Calculated properties

Q: What does harmonic transition-state theory on rev-vdW-DF2 give for the reaction SiH3SiH* → SiH3* + SiH* on Si-terminated hexagonal MoSi2(10-11) (remark: this method missed its lab check on barriers; an earlier saddle may be higher)?
A: The log10 of the reverse rate constant in s⁻¹ at 300 °C, per site at unit coverages is 3.7.

Q: What does harmonic transition-state theory on optB88-vdW//rev-vdW-DF2 give for the reaction Mo((CH3)3CN)2(N(CH3)2)2(NH)* + H* → Mo((CH3)3CN)2(N(CH3)2)(NH)* + HN(CH3)2* on Mo/N-terminated β-Mo2N(001) (remark: the same calculation in rev-vdW-DF2 missed its lab check on barriers; the program warned about an electronic state)?
A: The log10 of the reverse rate constant in s⁻¹ at 300 °C, per site at unit coverages is -13.8.